With DFT-r2SCAN, we obtain for ZrTi₅N₂ [P3m1, No. 156] a net spin moment of 0.00 μB/atom.
With vdW-DF3-opt2, we obtain for Sc₂NCl₂ [P-3m1, No. 164] a net spin moment of 0.00 μB/atom.
Calculations on HfZr₅N₃ [C2/m, No. 12] with DFT-r2SCAN yield a net spin moment of 0.00 μB/atom.
With DFT-r2SCAN, we obtain for Ac₄InTe₃ [Cmmm, No. 65] a net spin moment of 0.00 μB/atom.
Calculations on AgInSnSe₄ [I-4, No. 82] with HSE06+D3 yield a net spin moment of 0.00 μB/atom.
Calculations on Y16Al15TiO48 [P-1] with r2SCAN0 (remark: the magnetic order is undecided) yield a net spin moment of 0.01 μB/atom.
With r2SCAN+rVV10, we obtain for Tl₂Zr₃Te₆ [C2/m, No. 12] a net spin moment of 0.00 μB/atom.
Calculations on CaCdSi₂P₄ [I-4, No. 82] with DFT-r2SCAN yield a net spin moment of 0.00 μB/atom.
With DFT-r2SCAN, we obtain for Bi23TcTe24Se24 [Cm] (remark: the magnetic order is undecided) a net spin moment of 0.06 μB/atom.
Calculations on NaNb₂Te₄ [P3m1, No. 156] with r2SCAN+rVV10 (remark: the magnetic order is undecided) yield a net spin moment of 0.05 μB/atom.
Calculations on MgIn2SnAs4 [I-42m] with DFT-r2SCAN yield a net spin moment of 0.00 μB/atom.
With r2SCAN+U, we obtain for Ca₇Ni₁₂ReO₃₂ [Cm, No. 8] (remark: the magnetic order is undecided) a net spin moment of 0.10 μB/atom.
With DFT-r2SCAN, we obtain for NbRuB [Cmcm] (remark: the magnetic order is undecided) a net spin moment of 0.34 μB/atom.
With DFT (LDA), we obtain for ScHfSn [P4/nmm, No. 129] a net spin moment of 0.00 μB/atom.
Calculations on Zr₃Ir₂In₃ [P-62m, No. 189] with DFT-r2SCAN yield a net spin moment of 0.00 μB/atom.
With r2SCAN+rVV10, we obtain for TbPdIn [P-62m] (remark: 4f moments left out) a net spin moment of 0.00 μB/atom.